When an In atom (bonded to 5 O at 2.07 to 2.20 Å) in amorphous In-Ga-Zn oxide (In:Ga:Zn = 3:1:1) (defect-free, quenched sample 1) is calculated with r2SCAN (remark: such values missed their lab check, which had only other elements; a learned potential made the glass), the quadrupole coupling constant C_Q of ¹¹⁵In is 199 MHz and the asymmetry parameter η of the electric field gradient tensor is 0.27.

When Si3N4 in P63/m, #176 (β-Si3N4 prototype, compression ∥ [0001], all other σij = 0) is calculated with PBEsol (remark: not checked against measurements; in r2SCAN an instability sets in before the peak), the first-peak true compressive stress of the perfect crystal is 221.2 GPa and the engineering compressive strain at the ideal compressive strength is 24 %.

When Ce-alloyed polar Pca2₁ Hf0.5Zr0.5O2 with Ce on 6.25% of cation sites (epitaxially strained to the (001) plane of the polar phase at -2% biaxial strain, in its own lowest-energy orientation, single Hf15Zr15Ce2O64 SQS) is calculated with r2SCAN (remark: not checked against measurements), the smallest pseudocubic lattice constant is 4.977 Å, the intermediate-length cell edge in the pseudocubic setting is 5.180 Å and the longest pseudocubic lattice constant is 5.306 Å.

We ran CCSD(T)//ωB97X-D3(BJ) on the gas-phase dissociative electron attachment e⁻ + SeCl(NMe2) → Se(NMe2)⁻ + Cl (remark: not checked against measurements) and found that its 0 K thermochemical threshold energy is 1.06 eV.

When an O atom (bonded to 1 Ga and 3 Zn; 2.96 Å from the defect) at an O vacancy holding two H (charge +2; as one H on metal and a hydroxyl; the missing O was bonded to 2 In and 1 Ga; nearest metals Ga at 1.8 Å, In at 2.2 Å, In at 2.4 Å, Ga at 3.4 Å and Zn at 3.5 Å) in amorphous In-Ga-Zn oxide (In:Ga:Zn = 3:1:2) is calculated with HSE06 on r²SCAN geometries (remark: such values missed their lab check; a learned potential made the glass), the NQCC C_Q for ¹⁷O is 0.79 MHz.

When an In atom (bonded to 7 O at 2.17 to 2.63 Å) in amorphous In-Ga-Zn oxide (In:Ga:Zn = 4:1:1) (defect-free, quenched sample 4) is calculated with HSE06 on r²SCAN geometries (remark: such values missed their lab check, which had only other elements; a learned potential made the glass; the sign means little, as η is near 1), the quadrupole coupling constant C_Q of ¹¹⁵In is 165 MHz.

When the gas-phase dissociation ZnH(SiMe3) → Zn(SiMe3) + H is calculated with B2GP-PLYP-D3(BJ)//ωB97X-D3(BJ) (remark: not checked against measurements), the bond dissociation energy at 0 K is 3.08 eV.

We ran r2SCAN on defect complex of an oxygen vacancy and an added hydrogen atom near the a-HfO2/a-In2O3 heterointerface (in the amorphous In2O3, 6.5 Å away from interface 1) (remark: one site in one model; a lower structure may be missing; the passivant doesn't stay bonded at the defect; a nearby site is lower; a lower state of another sort isn't counted; its depth differs with its charge; not checked against measurements) and found that its passivation reaction energy referenced to H2 molecules, with the Fermi level at mid-gap of amorphous In2O3 (negative = exothermic) is -2.10 eV.

We ran HSE06 ΔSCF on r²SCAN+rVV10 geometries on a surface Si atom (bonded to 3 O, and to F of the adsorbate; 1.5 Å below the adsorbate-free surface's top heavy atom) beside reacted atomic F (bonded to the surface, from which CH3 came loose) on am-SiO2 with a surface concentration of 4.1 Si-CH3 moieties per nm² (coverage 0.69 × 10¹⁴ cm⁻²) (remark: its lab check passed, but had no case like this; one small patch, and a learned potential made the glass; other products may be lower) and found that its Si 2p3/2 XPS peak position on a binding-energy scale zeroed at the adsorbate-free surface's vacuum level and calibrated with one measured line is 108.55 eV and its binding energy offset of the silicon 2p3/2 photoemission peak from the substrate's own peak is 0.45 eV.

When the Mo vacancy on Mo/Si-terminated A15 Mo3Si(100) (without reconstruction, thermodynamically most stable termination) is calculated with RPBE (remark: the same calculation in r2SCAN missed its lab check on pure metals' adatoms), the E_mig along the faster of two orthogonal surface directions is 1.44 eV, the activation energy of diffusion, formation plus migration (along the faster of two perpendicular surface axes, stoichiometric crystal at 300 °C) is 2.21 eV, the Em (slower of two perpendicular surface axes) is 2.76 eV and the activation energy of diffusion, formation plus migration (along the slower of two perpendicular surface axes, stoichiometric crystal at 300 °C) is 3.52 eV.

When the gas-phase reaction [NbI5]2 → 2 NbI5 is calculated with a collision-limit estimate on ωB97M-V//PBE0-D3(BJ) (remark: not checked against measurements; at the collision or kT/h limit), the log10 of an upper bound on the high-pressure rate constant in s⁻¹ at 200 °C is 13.0 and the log10 of an upper bound on the high-pressure rate constant in s⁻¹ at 300 °C is 13.1.

When Ni(CH3N(CH2)CH2CH(CH3)O)(dmap) adsorbed on Ni-terminated δ-Ni2Si(100) (axes b < a < c) (dmap: 1-dimethylamino-2-propoxide) is calculated with rev-vdW-DF2 (remark: this method missed its lab check), the reaction energy of formation from solid nickel and the gases CH4, NH3, H2O and H2 is 6.90 eV.